Within HSE06, ZrTe$_{2}$ (P2$_{1}$/m, monoclinic) is found to have a calculated band gap of 0.52 eV.

AlInSc$_{2}$N$_{4}$ (Pm, monoclinic) was studied in HSE06, where its calculated band gap equals 2.93 eV.

Within HSE06, ZnMg$_{3}$SeTe$_{3}$ (Cm, monoclinic) ((100) in-plane biaxial strain of +1.5%, no out-of-plane cell relaxation) is found to have a calculated band gap of 2.42 eV.

Mg5SSeTe3 (R3m) (+1.6% uniaxial strain along [0001], other dimensions held) was studied in RS-DDH+SOC, where its calculated band gap equals 2.61 eV.